Computed values

compound & system & theory & remark & migration barrier for the domain-wall step through the defect, easier direction [eV] & energy barrier for the domain wall to step through the defect in the harder direction [eV] & E$_{a}$ for domain-wall motion past the defect (overall, easy direction) [eV] & highest overall energy barrier for domain-wall motion past the defect in the harder direction [eV] \\
\hline
C in place of N at the 180° domain wall on (10-10) in wurtzite AlN & the zigzag inversion boundary IDB*, charge -1, one defect per 93 Å² of wall, wall moving held flat & r2SCAN on r2SCAN+rVV10 geometries & not checked against measurements; uncorrected for its images' field, which can attract the wall & 2.925 & 3.029 & 3.172 & 3.194 \\
Ba(Hf) substitutional point defect at the 180° domain wall with (010) wall plane in FE orthorhombic Pca2_1 Hf$_{0.5}$Zr$_{0.5}$O$_{2}$ & wall: locally Pbca with tetragonal pattern reversed and polar layers in register, cation order: alternating planes along c, charge: -2, defect position: (0, 0, 0) in nonpolar parent cell, wall area per defect: 53 Å², wall motion: O crosses cation plane & PBEsol on r2SCAN+rVV10 geometries & not checked against measurements; uncorrected for its images' field, which can attract the wall & 0.600 & 0.736 & 0.887 & 1.027 \\